First-principles data

Compound & System & Theory & Remark & Doublet–quartet electronic energy gap (ED − EQ) [eV] \\
\hline
gaseous CoCp(PMe3)⁺ & quartet, cation of: (cyclopentadienyl)(trimethylphosphine)cobalt & PBE0-D3(BJ)//ωB97X-D3(BJ) & the doublet is spin-contaminated, so the true gap may differ much & 0.52 \\